Simulation summary

We ran hybrid DFT (HSE06) on a B interstitial ($\mathrm{B_{i}}$) in inverse spinel Zn$_2$SnO$_4$ (space group P4$_1$22) (remark: this charge state isn't settled) and found that its distance between B and its nearest neighbor O in the +3 charge state is 1.39 Å.
We ran DD-RSH-CAM on a substitutional B impurity at the Ce site ($\mathrm{B_{Ce}}$) in ceria (CeO$_2$) (space group Fm$\bar{3}$m) and found that its distance between B and its nearest neighbor O in the +1 charge state is 1.34 Å and its distance of the B atom from the lattice site, charge +1 is 1.30 Å.